Computed values

Within r2SCAN + SOC, electrons in CdBeSi2P4 (space group I-4) is found to have a (S²σ/τ)_max at T = 300 K of 11 ×10¹⁰ W/(m K² s), a (S²σ/τ)_max at T = 600 K of 35 ×10¹⁰ W/(m K² s) and a (S²σ/τ)_max at T = 900 K of 67 ×10¹⁰ W/(m K² s).
Within r²SCAN, NaCaAsO4 (space group Pnma) (at 600 K) is found to have a median phonon mean free path for heat conduction of 10 nm, a median heat-carrier speed of 2.9 km/s and a median τph (heat carriers) of 3.2 ps.
Within r2SCAN+U, NiBa2O4 (space group I4/mmm) is found to have an average self-force constant of Ba of 114 N/m, an average self-force constant of Ni of 233 N/m and an average self-force constant of O of 97 N/m.
Holes in MgP2 (space group Cmce) was studied in r2SCAN + SOC (remark: The undoped crystal's own electrons and holes change the coefficient by 10 μV/K or more up to 10¹⁸ per cm³ at 900 K, and the second set's often at heavier doping and lower temperature too. Those values hang on the gap, and on giving electrons and holes the same relaxation time. r2SCAN usually makes a gap too narrow. HSE06 gives these bands a gap of 1.31 eV), where its (PF/τ)_max (600 K, abs(S) ≥ 100 μV/K) equals 15 ×10¹⁰ W/(m K² s).
Within r²SCAN, SrZnOS (space group Cmc21) is found to have a refractive index for polarisation parallel to the a-axis of 2.161, a n (E ∥ b) of 2.013 and a nc of 2.000.
Holes in BeY2O4 (space group Pnma) was studied in r2SCAN + SOC, where its Seebeck coefficient α for a doping density of 1e+18/cm³ at 600 K equals 738 μV K⁻¹, its Seebeck coefficient α for a doping density of 1e+19/cm³ at 600 K equals 540 μV K⁻¹, its Seebeck coefficient α for a doping density of 1e+20/cm³ at 600 K equals 344 μV K⁻¹ and its Seebeck coefficient α for a doping density of 1e+21/cm³ at 600 K equals 167 μV K⁻¹.
BaRh2(P2O7)2 (space group P-1) was studied in r²SCAN, where its wavenumber of the highest-lying longitudinal polar phonon equals 1267 cm-1.
Within r2SCAN + SOC, holes in Ga2CuAsTe2 (space group I-4m2) (remark: The undoped crystal's own electrons and holes change the coefficient by 10 μV/K or more up to 10¹⁹ per cm³ at 600 K and up to 10¹⁹ at 900 K, and the second set's often at heavier doping and lower temperature too. Those values, of which some even have their sign reversed, hang on the gap, and on giving electrons and holes the same relaxation time. r2SCAN usually makes a gap too narrow. HSE06 gives these bands a gap of 0.77 eV) is found to have a (PF/τ)_max (300 K, abs(S) ≥ 100 μV/K) of 5.5 ×10¹⁰ W/(m K² s) and a (PF/τ)_max (600 K, abs(S) ≥ 100 μV/K) of 23 ×10¹⁰ W/(m K² s).
Within r2SCAN + SOC, holes in AlBiSr2S5 (space group Cmc21) is found to have a Seebeck coefficient α for a doping density of 1e+18/cm³ at 300 K of 606 μV K⁻¹, a Seebeck coefficient α for a doping density of 1e+19/cm³ at 300 K of 409 μV K⁻¹, a Seebeck coefficient α for a doping density of 1e+20/cm³ at 300 K of 220 μV K⁻¹ and a Seebeck coefficient α for a doping density of 1e+21/cm³ at 300 K of 72 μV K⁻¹.
The Sc 2p3/2 core level of ZnPtSc (space group Cmcm) was studied in HSE06, where its binding energy with respect to EF equals 398.61 eV.
Within r2SCAN and r2SCAN+rVV10, InZn2AgTe4 (space group I-42m) (remark: signs depend on the cell's orientation) is found to have an ionic contribution to the electro-optic coefficient r63 of -0.36 pm/V and an ionic contribution to the electro-optic coefficient r41 of -0.39 pm/V.
Within r2SCAN+U, α-Ni2P2O7 (space group P21/c) is found to have a heat capacity per unit mass at constant volume and 298 K of 0.611 J g⁻¹ K⁻¹.
N-melilite (Y2Si3O3N4) was studied in r²SCAN (remark: without LO-TO splitting), where its highest Γ-point phonon frequency equals 1076 cm-1.
rhombohedral Cr2S3 (space group R-3) (300 K) was studied in r²SCAN, where its median phonon mean free path for heat conduction equals 82 nm, its median heat-carrier speed equals 3.3 km/s and its median τph (heat carriers) equals 25 ps.
Within r²SCAN, beta-MoGe2 is found to have an average linear TEC at T = 100 K of 5.7 ×10⁻⁶ K⁻¹, an average linear TEC at T = 200 K of 8.6 ×10⁻⁶ K⁻¹, an average linear TEC at T = 300 K of 9.4 ×10⁻⁶ K⁻¹, an average linear TEC at T = 400 K of 9.7 ×10⁻⁶ K⁻¹, an average linear TEC at T = 500 K of 9.9 ×10⁻⁶ K⁻¹ and an average linear TEC at T = 700 K of 10.1 ×10⁻⁶ K⁻¹.
SrAs2O6 (space group P63/mcm) was studied in r²SCAN, where its nearest-neighbour As–O distance equals 1.84 Å and its nearest-neighbour Sr–O distance equals 2.52 Å.